DFT results

compound  case  theory  remark  result
Si(111) with an on-top H monolayer (one per top Si) in which Br replaces H at an areal density of 2.6 nm⁻²  recoil ejection of SiBr from the surface, SiBr with 3 Si-Si bonds to the surface given 18.73 eV of translational energy straight out along the normal, its Si starting 2.25 Å under the highest atom, single run in a 1.15 nm² cell at 0 K  r2SCAN molecular dynamics  -  net potential-energy increase ΔEp after 9.1 fs 0.88 eV; net potential-energy increase ΔEp after 18.58 fs 2.74 eV; net potential-energy increase ΔEp after 28.37 fs 4.50 eV; net potential-energy increase ΔEp after 38.53 fs 5.71 eV; net potential-energy increase ΔEp after 50.91 fs 6.84 eV; net potential-energy increase ΔEp after 62.08 fs 7.90 eV
hydroxylated monoclinic HfO2(-111), with 2.3 terminal OH and 2.3 bridging OH per nm², after adding 3.1 HF per nm²  one impact of a neutral 25 eV Ar atom, normal incidence, aim point 0.1 Å from the highest-lying Hf, line–atom distances 0.69 Å (F, 0.3 Å above top) and 0.10 Å (Hf, 1.6 Å below top), 0 K slab, depth = distance below the highest host atom, negative when above  r2SCAN molecular dynamics  the total energy wasn't well conserved; one trajectory, not a mean  net potential-energy increase ΔEp after 58.3 fs 8.40 eV; net potential-energy increase ΔEp after 96.4 fs 12.65 eV; net potential-energy increase ΔEp after 118.4 fs 11.20 eV; net potential-energy increase ΔEp after 140.4 fs 10.79 eV; net potential-energy increase ΔEp after 181.6 fs 12.24 eV; net potential-energy increase ΔEp after 221.9 fs 10.03 eV